Simulation summary

crystal & symmetry & system & functional & remark & result \\
\hline
monoclinic HfO2 & P21/c & interstitial Ti, charge -1, spin 1/2, about C1 symmetry, nucleus: O with 4 Hf at 2.12 to 2.24 Å, 4.53 Å from the atom with the most spin & r²SCAN on HSE06 geometries & the sign means little, as η is near 1 & quadrupole coupling eQVzz/h of ¹⁷O -0.54 MHz \\
alpha-quartz SiO2 & P3221 & F on O's site next to a vacancy of Si, charge -2, spin 1/2, about C1 symmetry, nucleus: O with 1 Si at 1.58 Å, 2.29 Å from the atom with the most spin & r²SCAN on HSE06 geometries & HSE06, which gave the structure, may spread the hole too far & quadrupole coupling eQVzz/h of ¹⁷O -5.87 MHz; net spin on the atom (in its Voronoi cell) 0.337 electrons \\